Calculated properties

We ran B2GP-PLYP-D3(BJ)//ωB97X-D3(BJ) on the gas-phase ion-pair formation e⁻ + PhCOOH → C7H5O2⁺ (SMILES [O]C(=O)c1ccccc1) (rearranged) + H⁻ + e⁻ (parent molecule: benzoic acid) (remark: not checked against measurements) and found that its thermodynamic threshold (T = 0 K) is 11.42 eV.

We ran HSE06 on r²SCAN geometries on an O atom (bonded to 1 In, 1 Ga and 1 Zn; 3.71 Å from the defect) at an O vacancy (charge 0; the missing O was bonded to 1 In, 1 Ga and 1 Zn; nearest metals Zn at 1.7 Å, Ga at 1.7 Å, In at 2.5 Å, Ga at 2.6 Å and In at 2.9 Å) in InGaZnO₄ with an amorphous structure (remark: such values missed their lab check; a learned potential made the glass; includes a lasting rearrangement of the glass) and found that its C_Q (e²qQ/h) of ¹⁷O is 5.58 MHz.

When H2O adsorbed on a full inhibitor layer of acetylacetone (enol) (bound by Hacac + OH* → C5H7O2* + H2O; 3.1 per nm²) on amorphous Ta₂O₅ with 4.7 OH/nm² (in-plane cell area 1.27 nm²) is calculated with r²SCAN+rVV10 (remark: one patch of a glass that a learned potential made; the slab has a lower form), the shift in the slab cell's dipole moment caused by adsorption (positive end towards vacuum counted as positive) is -0.22 e Å, the zero-point energy correction to the adsorption energy is 0.09 eV and the molar entropy of adsorption (harmonic) at 250 °C and 1 bar is -131 J/(mol K).

We ran transition-state theory on r²SCAN+rVV10 on the reaction N-H* + Si2H6 → N-SiH2(SiH3)* + H2 on amorphous Si3N4 with 4.3 NH2 and 4.3 NH per nm² (1.16 nm² cell, gas at 10 Pa) (remark: this method missed its lab check on sticking probabilities; a lower path may exist; its edge-sharing tetrahedra may be unusually reactive; one patch of a glass that a learned potential made; the slab has a lower form) and found that its log10 of the net rate per site in s⁻¹ at 150 °C, ignoring competing reactions is -9.9, its log10 of the net rate per site in s⁻¹ at 250 °C, ignoring competing reactions is -8.1, its log10 of the net rate per site in s⁻¹ at 350 °C, ignoring competing reactions is -6.8 and its log10 of the net rate per site in s⁻¹ at 450 °C, ignoring competing reactions is -5.8.

When the reaction HfCl4 → HfCl3* + Cl* at a full inhibitor layer of acetylacetone (enol) (bound by Hacac → C5H7O2* + ½ H2; 2.4 per nm²), less one molecule per cell, on bare Pt(111) surface (supercell area 1.67 nm², p_gas = 10 Pa) is calculated with transition-state theory on rev-vdW-DF2//r²SCAN+rVV10 (remark: not checked against measurements; from a constrained structure, not a true saddle; the product can fall back, so it assumes a further step that takes 1 s; with estimated vibrations), the log10 of the net rate per site in s⁻¹ at 150 °C, ignoring competing reactions is -3.5, the log10 of the net rate per site in s⁻¹ at 250 °C, ignoring competing reactions is -2.6 and the log10 of the net rate per site in s⁻¹ at 350 °C, ignoring competing reactions is -2.5.

When an In atom (bonded to 5 O; 2.83 Å from the defect) at interstitial H (charge +1; as a hydroxyl; nearest metals Zn at 2.2 Å, Ga at 2.4 Å, Zn at 2.4 Å, In at 2.6 Å and In at 2.8 Å) in amorphous indium gallium zinc oxide with an atomic ratio of In:Ga:Zn = 2:1:1 is calculated with r²SCAN (remark: not checked against measurements; a learned potential made the glass; without the cell's charged background, about 0.2 eV higher per unit of positive charge; with the core hole its sign may differ), the initial-state indium 1s core-electron binding energy minus its mean value in the film without defects is 0.34 eV and the initial-state indium 1s core-electron binding energy minus that of the same atom without the defect is 0.14 eV.

We ran ωB97M-V//r²SCAN+rVV10 on the reaction Al(NMe2)2* + F* + HNMe2(g) → Al(NMe2)3* + HF(g) at a top Al atom (originally bonded to 3 F and 3 O) on fluorine-passivated α-Al₂O₃(0001) with 10.2 fluorine atoms per nm² (for a reconstructed variant of the surface, lateral cell area 1.37 nm²) (remark: not checked against measurements; a state may be metastable; the starting site has a lower form; the surface has many rebuilt forms, and lower ones may exist) and found that its reaction energy of the ligand's uptake is 1.24 eV.

We ran r²SCAN with HSE06 band edges on Cu at the Y position (Cu(Y)) in cubic yttrium oxide (Wyckoff 8a site, 6-fold coordinated by O, mean neighbour distance 2.28 Å) (remark: such peaks were too low in GaN; this method missed its lab check on levels) and found that its vertical emission energy for radiative hole capture by the -2 state is 1.76 eV.

We ran CCSD(T)//ωB97X-D3(BJ) on the gas-phase dissociative electron attachment e⁻ + TiHCl → TiCl + H⁻ (remark: not checked against measurements) and found that its thermodynamic threshold (T = 0 K) is 2.16 eV.

We ran transition-state theory on RPBE with r²SCAN+rVV10's prefactor on an individual W adatom on Cu(111) at +3% (tensile) in-plane biaxial strain (remark: not checked against measurements; only a scale, as the barrier is under 3 kT) and found that its adatom hop rate per path along the easy diffusion direction at 25 °C is 6.9e+11 s⁻¹, its adatom hop rate per path along the easy diffusion direction at 100 °C is 8e+11 s⁻¹, its adatom hop rate per path along the easy diffusion direction at 250 °C is 9.6e+11 s⁻¹ and its adatom hop rate per path along the easy diffusion direction at 400 °C is 1.1e+12 s⁻¹.

We ran r²SCAN ΔSCF on r²SCAN+rVV10 geometries on a surface Ru atom (bonded to 6 Al and 4 Ru, and to P of the adsorbate; level with the adsorbate-free surface's top heavy atom; one of 2 alike) beside reacted PCl3 (split into P (on Al and Ru) and 3 × Cl (on Al and Ru)) on bare (110) face of RuAl (areal coverage of 1.00 per square nanometer) (remark: its lab check passed, but had no case like this; other products may be lower) and found that its Ru 3d5/2 chemical shift referenced to the substrate's own Ru 3d5/2 line is 0.36 eV, its initial-state contribution to the substrate-referenced ruthenium 3d5/2 binding-energy shift is 0.31 eV and its final-state contribution to the Ru 3d5/2 core-level shift relative to the substrate peak is 0.05 eV.

When Li single atom on free-standing 1L 1H-MoS₂ with an opposite-face S divacancy at minimum separation, at 4% biaxial tensile strain (at its adsorption site) is calculated with r²SCAN+rVV10, the Bader charge of Li is 0.91 e, the atomic moment of lithium by Hirshfeld analysis is 0.01 Bohr magnetons, the total magnetic moment is 1 Bohr magnetons, the minimum Li–S distance is 2.52 Å and the minimum Li–Mo distance is 3.01 Å.

We ran harmonic transition-state theory on RPBE//rev-vdW-DF2 on CH₂CHC(O)CHCCHC* → CHCHC(O)CHCCHC* + H* on Ru(0001) and found that its log10 of the forward rate coefficient in s⁻¹ at 200 °C is 9.4, its log10 of the forward rate coefficient in s⁻¹ at 300 °C is 10.1, its log10 of the forward rate coefficient in s⁻¹ at 400 °C is 10.5 and its log₁₀(k_−1/s⁻¹), reverse step, per site with θ = 1 for each reacting adsorbate, T = 300 °C is 7.5.

When a Zn atom (bonded to 4 O at 1.91 to 2.03 Å) in a-InZnO (In:Zn = 1:3) (melt-quench model no. 3, without defects) is calculated with r²SCAN (remark: such values missed their lab check; a learned potential made the glass), the zinc-67 quadrupolar coupling C_Q is 15.4 MHz and the asymmetry parameter η of the electric field gradient tensor is 0.58.

We ran r²SCAN on a N-on-Ga antisite (N(Ga)) in hexagonal gallium nitride (charge 0, atom: N with 3 N at 1.55 Å, part of the defect) and found that its net Bader charge on N in the ground state is -0.01 e and its Δq_Bader(N) relative to the pristine bulk is 1.60 e.

When the reaction O-Zr(NEtMe)3* + H2O → O-Zr(NEtMe)2(OH)* + HNEtMe (co-reactant's ligand exchange; following O-H* + Zr(NEtMe)4 → O-Zr(NEtMe)3* + HNEtMe; the grafted Zr is bonded to two O of the surface) on hydroxylated monoclinic ZrO₂(1̄11) with 4.5 bridging OH/nm² (in-plane supercell area 1.33 nm²) is calculated with r²SCAN+rVV10 (remark: not checked against measurements), the reactant adsorption energy (negative if bound) is -1.21 eV, the E_rxn (separated products vs. separated reactants) is -0.71 eV, the energy change from the separated reactants to the separated products, at the energetically preferred site found is -0.86 eV, the reaction energy ΔE, separated reactants → adsorbed products (before desorption) is -0.91 eV and the product desorption energy is 0.20 eV.

When the gas-phase dissociation SiMe3(OiPr) → SiMe2(OiPr) + CH3 is calculated with ωB97M-V//ωB97X-D3(BJ) (remark: not checked against measurements), the bond strength (BDE, 0 K) is 4.06 eV.

We ran HSE06 on a P–O defect pair (P(Si)–O(C)) in 4H-silicon carbide (4H phase, S = 1/2 center at the C h site and Si k site, net charge +2 e, local symmetry close to Cs) and found that its combined contribution of all carbon atoms to the net spin magnetisation is 0.26 electrons, its combined contribution of all oxygen atoms to the net spin magnetisation is 0.09 electrons, its combined contribution of all phosphorus atoms to the net spin magnetisation is 0.50 electrons and its combined contribution of all silicon atoms to the net spin magnetisation is 0.15 electrons.

When the (2 2 1̄)-oriented surface of tungsten disilicide (WSi₂) (C11b structure, unreconstructed, vicinal to (110), lowest-energy edge termination in PBEsol at midway chemical potentials, whose least coordinated atom is Si with 5 neighbours, with 1 more Si atom per period than the crystal and its terraces would have) is calculated with PBEsol (remark: not checked against measurements), the surface energy σ (chemical potentials midway between the pure elements' limits) is 2.51 J/m2.

We ran r²SCAN+rVV10 on the reaction O-H* + Ru(C6H6)(chd) → O-Ru(chd)(C6H6·H)* (Ru(C6H6)(chd) = (benzene)(1,3-cyclohexadiene)ruthenium) on amorphous TiO2 with 4.1 OH per nm² (1.46 nm² cell) (remark: not checked against measurements; one patch of a glass that a learned potential made) and found that its energy of the adsorbed products relative to the separated reactants, with surface annealing is -0.97 eV.

When an In atom (bonded to 5 O; 2.92 Å from the defect) at an O vacancy holding two H (charge +2; as one H on metal and a hydroxyl; the missing O was bonded to 1 In and 3 Zn; nearest metals In at 2.0 Å, Zn at 2.1 Å, Zn at 2.3 Å, Zn at 2.8 Å and Zn at 3.1 Å) in amorphous indium gallium zinc oxide with an atomic ratio of In:Ga:Zn = 3:1:1 is calculated with r²SCAN (remark: such values missed their lab check, which had only other elements; a learned potential made the glass), the ¹¹⁵In NMR quadrupolar coupling parameter C_Q is 233 MHz and the asymmetry parameter η of the electric field gradient tensor is 0.37.

When an Al-on-Cu antisite (Al(Cu)) in theta-copper dialuminide is calculated with r²SCAN (remark: not checked against measurements), the lowest eigenvalue of the elastic dipole tensor (positive for lattice expansion) is 5.1 eV, the middle principal value of the elastic dipole tensor Pij (positive = expands the crystal) is 5.1 eV and the elastic dipole tensor, max. principal value (> 0 for expansion) is 6.2 eV.

We ran r²SCAN ΔSCF on r²SCAN+rVV10 geometries on a surface Si atom (bonded to 3 Co and 3 Si, and to C of the adsorbate; 0.1 Å below the adsorbate-free surface's top heavy atom) beside intact adsorbed Pt(MeCp)Me3 on adsorbate-free CoSi₂(111) cut to expose an intact Si-Co-Si sandwich layer (areal coverage of 0.91 per square nanometer) (remark: its lab check passed, but had no case like this) and found that its EB(Si 2p3/2) (EF = 0, calibrated to one experimental line) is 99.15 eV, its Si 2p3/2 chemical shift referenced to the substrate's own Si 2p3/2 line is -0.23 eV, its initial-state contribution to the substrate-referenced silicon 2p3/2 binding-energy shift is -0.04 eV and its final-state contribution to the Si 2p3/2 core-level shift relative to the substrate peak is -0.19 eV.

We ran r²SCAN+rVV10 on TaI₅ adsorbed on the α-cristobalite SiO₂ (101) surface (4.9 single silanols nm⁻²) (adsorbed as the whole molecule, 0.61 per square nanometre) (remark: this method missed its lab check) and found that its adsorption energy (negative if bound) is -1.13 eV.

When one F atom on free-standing graphene with a six-atom hole (one ring) whose 6 rim atoms each carry one H is calculated with RPBE-D3(0) on r²SCAN+rVV10 geometries (remark: r2SCAN+rVV10 missed the one such barrier measured; the top is no saddle, but the path's highest minimum; partly strain, at r2SCAN+rVV10's lattice constant), the transition-state energy ETS for penetration (isolated-atom reference) is -2.70 eV and the energy relative to ½ F2 (at the transition state for passing through) is -1.73 eV.

When lone tantalum adatom on suspended monolayer 1H-WS₂ with one oxygen dopant replacing an S atom of the upper face is calculated with RPBE on r²SCAN+rVV10 geometries (remark: the same calculation in r2SCAN+rVV10 missed its lab check), the relative energy of the permeation transition state (reference: isolated atom) is 0.51 eV and the energy of the penetration transition state referenced to the adatom on the pristine sheet is 2.05 eV.

We ran r²SCAN+rVV10 on the reaction Cl(g) → Cl(surface) on Cl-covered Mo(110) at a coverage of 3.6 Cl atoms/nm², starting from the clean surface (0.84 nm² slab cell) (remark: this method missed its lab check) and found that its mean energy change of the reaction on going from zero to this coverage is -4.60 eV.

We ran RPBE//r²SCAN+rVV10 on the ligand transfer F* + Si(CH3)3(NMe2) → NMe2* + SiF(CH3)3, which hands NMe2 to a top Zn atom (originally bonded to 4 F and 1 O) on fluorinated wurtzite ZnO (101̄0) surface with an F coverage of 11.9 nm⁻² (1.34 nm² slab cell) (remark: not checked against measurements; its electronic state is in doubt; the path was followed in a higher electronic state; the surface is metastable, as it has a lower form) and found that its reaction energy before product desorption, relative to the separated reactants is 0.69 eV.

When a vacuum-separated Hf₀.₅Zr₀.₅O₂ (111) slab containing 3 cation planes and constructed from the nonpolar orthorhombic structure (space group Pbcn) (pristine surface, alternating planes of hafnium and zirconium, indexed using lattice parameters 4.9, 5.7 and 5.2 Å) is calculated with one-shot HSE06 on r²SCAN+rVV10 orbitals and geometries (remark: not checked against measurements; it may have no barrier to the lower form; only metastable; the k-mesh can miss a band edge), the IP (surface with the higher vacuum level) is 7.80 eV, the IP (surface with the lower vacuum level) is 7.71 eV, the electron affinity of the surface with the higher vacuum level is 2.27 eV, the electron affinity relative to the lower of the film's two vacuum levels is 2.18 eV and the calculated band-gap energy (counting any surface states) is 5.53 eV.

We ran r²SCAN+rVV10 on cubic rocksalt (B1) GaN with zinc and titanium substituting 4.17% and 4.17% of the cations, respectively (zero pressure, one Ga₄₄Zn₂Ti₂N₄₈ SQS) and found that its crystal volume per cation-sublattice site is 18.76 Å3.

When a-Al₂O₃/a-InGaZn₄O₇ interface with a nearby oxygen vacancy (6.7 Å into the amorphous InGaZn4O7 from interface 2, total charge 0, reaction: the O vacancy + H2 → 2 H on its cations) is calculated with RPBE (remark: one path at one site in one model; the products have a lower arrangement; not checked against measurements), the activation energy of the reverse reaction is 0.69 eV and the reaction energy ΔEr (EFS − EIS) is 0.06 eV.

We ran ωB97M(2)//PBE0-D3(BJ) on the gas-phase reaction ZrCl2(OiPr)2 → ZrCl2(OiPr) + OiPr (remark: not checked against measurements) and found that its bond dissociation enthalpy, ΔH_298 is 493.9 kJ mol⁻¹.